{"formula": "Rb2HfZr3O9", "sg": "R3m", "xc": "DFT-r2SCAN", "magnetic moment [μB per atom]": 0.0}
{"formula": "Ce3In", "sg": "Pm-3m", "xc": "DFT-PBE", "magnetic moment [μB per atom]": 0.8}
{"formula": "Mn6PdBi6", "sg": "P-62m", "xc": "DFT-r2SCAN", "magnetic moment [μB per atom]": 1.8}
{"formula": "skippenite (Bi₂TeSe₂)", "xc": "r2SCAN+D4", "magnetic moment [μB per atom]": 0.0}
{"formula": "BaTa₂O₆", "sg": "C2/m", "xc": "DFT-PBE", "magnetic moment [μB per atom]": 0.0}
{"formula": "half-Heusler NbCoSb", "sg": "F-43m", "xc": "DFT-PBE", "magnetic moment [μB per atom]": 0.0}
{"formula": "Hf₈MnPd₃", "sg": "P4/mmm", "xc": "DFT-r2SCAN", "remark": "the magnetic order is undecided", "magnetic moment [μB per atom]": 0.0}
{"formula": "CsCuWSe4", "sg": "Pma2", "xc": "r2SCAN+rVV10", "magnetic moment [μB per atom]": 0.0}
{"formula": "ZrPtSn", "sg": "P63mc", "xc": "DFT-PBE", "magnetic moment [μB per atom]": 0.0}
{"formula": "CsBiMn4Cl6", "sg": "F-43m", "xc": "r2SCAN+U+rVV10", "magnetic moment [μB per atom]": 0.0}
{"formula": "Nb₂O₃I₄", "sg": "P2₁/m", "xc": "r2SCAN+rVV10", "magnetic moment [μB per atom]": 0.0}
{"formula": "PCl₅", "sg": "I4/m", "xc": "r2SCAN+D4", "magnetic moment [μB per atom]": 0.0}